Calculated properties

formula, symmetry, theory, E_f [eV atom⁻¹]
CuBeO2, Pna21, r²SCAN+U, -1.8